First-principles data

Na4Mn2(P2O7)F6 (P2/c) by HSE06 => maximum absolute local magnetic moment on Mn (atomic-sphere integration) 3.28 μB
zinc germanium dinitride (P21/c) by r2SCAN => formation energy relative to the convex hull 81 meV per atom, crystal binding energy relative to isolated atoms 3.99 eV atom⁻¹, density 5.77 g/cm3
K10O3I4 (I4/mmm) by r²SCAN+rVV10 shifted to the HSE06 gap => long-wavelength limit of the optical refractive index n_∞ 1.72, high-frequency relative permittivity 2.95, n at 589 nm 1.77, optical birefringence (λ → ∞) 0.008, Δn at 589 nm 0.008, direct absorption onset at α = 1 μm⁻¹ 2.56 eV
Ca2MnAl2Si3O12(OH) (P21/m) by r²SCAN+U => EFG V_zz (Mn) 1.84 ×10²¹ V/m², asymmetry parameter of the electric field gradient at Mn 0.04, magnitude of C_Q(Mn) 14.7 MHz, highest nuclear quadrupole resonance frequency of manganese 4.40 MHz, EFG V_zz (H) 3.78 ×10²¹ V/m², asymmetry parameter of the electric field gradient at H 0.03
Mg2Au2Bi (P4/mbm) by r2SCAN => average Bader charge of Mg 1.61 e, average Bader charge of Au -1.52 e, average Bader charge of Bi -0.18 e
RbSc(SO4)2 (P-3m1) by r2SCAN => density 2.80 g/cm3
Y3Pd7Si4 (C2/m) by r2SCAN => ω_p 2.76 eV, rms electron group velocity at E_F 3.49 ×10⁵ m/s, figure of merit ρ_0λ 24.3 ×10⁻¹⁶ Ω m², lowest Drude plasma frequency 2.28 eV, ω_p,max 3.29 eV, resistivity scaling figure of merit ρλ for the best axis 16.3 ×10⁻¹⁶ Ω m²
Ti4V9 (R-3m) by r2SCAN => ΔE_f 0.11 eV atom⁻¹